When Cu4Ni2Pt (P-1, #2) is calculated with LDA (VWN), the theoretical band gap is 0.00 eV.
When NbWMo (P3m1) (at 16 GPa) is calculated with SCAN+rVV10 (remark: doubtful: it includes the strain energy of another functional's geometry), the enthalpy relative to the C2/m structure is -3.52 meV/atom.
We ran r²SCAN on AlGd2Rh3 (R-3m, #166) and found that its formation energy is -0.91 eV per atom.
We ran GAM on Al3Zn3Zr2 (Pmmm, #47) ((100) in-plane biaxial strain of -0.75%) and found that its density of states within about 0.2 eV of the Fermi level is 0.311 states/eV per atom, its energy relative to the unstrained cell is 1.548 meV/atom and its mean in-plane stress, positive in tension is -1.730 GPa.
We ran optB88-vdW on Bi2LaNi (P4/nmm, #129) (with the lattice vectors of LaNiSb2) and found that its density of states within about 0.2 eV of the Fermi level is 0.668 states/eV per atom.
We ran r²SCAN on InO6PbSbSr (F-43m, #216) and found that its volume is 13.6 Å³ per atom.
When CoNi4 (R-3m, #166) (uniaxial strain ε = -1.2% along [0001]) is calculated with EAM (force field), the volume is 11.0 Å³ per atom.
When InS2Sc4Se (P2/m, #10) is calculated with PBEsol, the bulk modulus is 89 GPa.
When zirconium triselenide (ZrSe3) (P2_1/m, #11) is calculated with GFN1-xTB (tight binding) (remark: doubtful: the gap is so narrow that the bands may be crossed or inverted), the theoretical smallest direct gap is 0.460 eV.
When Nb2W5 (R-3m, #166) is calculated with r²SCAN, the density of states within about 0.2 eV of the Fermi level is 0.389 states/eV per atom.
We ran r²SCAN on Ge2NbNi3 (P6_3/mmc, #194) and found that its density is 8.931 g/cm³, its mean distance to the nearest neighbour is 2.434 Å, its lattice constant a is 4.013 Å, its lattice constant c is 11.05 Å and its mean distance from the Nb site to its 14 nearest neighbours is 2.759 Å.
When Mg2O6Sn3Zn (Cm, #8) is calculated with MACE-MPA-0 (machine-learned potential), the bulk modulus is 76 GPa.
When RbK4AuAs2 (R-3m) is calculated with HSE06, the formation energy is -0.47 eV per atom.
We ran MS-PBEl on Mg3S2SeTeZn (Pmm2, #25) (Pmm2 configuration, 57% heteroatomic pairs) and found that its theoretical band gap is 1.95 eV.
We ran PBEsol on Br6K2V (Fm-3m, #225) (ferromagnetic configuration) and found that its volume is 29.1 Å³ per atom.
When Cd3S2Se4Zn3 (P3m1, #156) is calculated with HSE06, the volume is 24.9 Å³ per atom.